First-principles data

Crystal  Symmetry  System  Method  Remark  Result
Si₄O₅N₂-covered Si(001)  -  Si atom (bonded to 3 O at 1.62 to 1.68 Å and 1 N at 1.75 Å; 4.4 Å from the defect's centre; 2.8 Å into the amorphous Si4O5N2 from the interface) at interstitial H (charge +1; 4.9 Å into the amorphous Si4O5N2 from the interface) in a stack  PBEsol ΔSCF on HSE06 geometries  atoms' shifts narrowly missed their lab check; one small model of the interface; the frozen core made Si's shifts 12% too large in test molecules; includes this model's interface dipole  Si 2p BE shift (zero at the mean line inside defect-free Si) 4.25 eV; initial-state (IS) core-level shift ΔEIS of Si 2p, with the mean binding energy inside the defect-free silicon taken as zero 2.46 eV; ΔBE(Si 2p), final-state term, w.r.t. mean line inside defect-free Si 1.79 eV
Si(001)/SiO₂/HfO₂ stack  -  Si atom (bonded to 1 O at 1.64 Å and 3 Si at 2.38 to 2.47 Å; 1.3 Å from the defect's centre; 0.2 Å into the Si from the Si/SiO2 interface at the channel's lower face) at an O vacancy (charge 0; 0.9 Å into the amorphous SiO2 from the Si/SiO2 interface at the channel's lower face) in a stack  PBEsol ΔSCF on HSE06 geometries  atoms' shifts narrowly missed their lab check; one small model of the interface; the frozen core made Si's shifts 12% too large in test molecules  Si 2p BE shift (zero at the mean line inside defect-free Si) 1.04 eV; initial-state (IS) core-level shift ΔEIS of Si 2p, with the mean binding energy inside the defect-free silicon taken as zero 0.68 eV; ΔBE(Si 2p), final-state term, w.r.t. mean line inside defect-free Si 0.36 eV
Al₂O₃ on SiO₂ (both amorphous)  -  Si atom (bonded to 4 O at 1.59 to 1.68 Å; 0.2 Å into the amorphous Al2O3 from the interface) in a stack  r2SCAN ΔSCF on HSE06 geometries  atoms' shifts narrowly missed their lab check; one small model of the interface; the frozen core made Si's shifts 12% too large in test molecules; includes this model's interface dipole  Si 2p binding energy shift relative to the average inside the amorphous SiO₂ -0.82 eV
orthorhombic disilicon dinitride oxide (Si₂N₂O)  Cmc2₁, No. 36  vacancy–Al defect pair (v_O–Al_Si), charge -1, atom: Si with 3 N at 1.78 to 1.79 Å, 1.4 Å from the defect  PBEsol ΔSCF on r2SCAN geometries  such values missed their lab check; the frozen core may make Si's shifts 10 to 20% too large  Si 2p BE shift vs. pristine crystal -1.50 eV